DFT results

Crystal, Symmetry, Method, Remark, net magnetic moment μ [Bohr magnetons per atom]
RbPbF3, Pna21, r2SCAN, -, 0.0
Ba₂C₂S, P4/nmm, r2SCAN, -, 0.0
tetragonal Ruddlesden-Popper Sr₃Hf₂O₇, -, HSE06+D3, -, 0.0
LaHSe, P6₃/mmc, r²SCAN+rVV10, -, 0.0
Sr3Ni2O4(PO4)2, C2/m, r²SCAN+U, -, 0.0
NaGdRhH₆, F4̄3m, r2SCAN, the magnetic order is undecided, 0.0
K₃Au₂, P3̄m1, PBE, -, 0.0
Na2CaS2, Pbcn, r²SCAN+rVV10, -, 0.0
NiAs-type BaO, P6₃/mmc, HSEsol, -, 0.0
Lu₂TeO₆, P3̄1c, r2SCAN, -, 0.0
ZrRhSn, P-62m, r2SCAN, -, 0.0
TlFeMoF₆, I4̄m2, r²SCAN+U, -, 0.0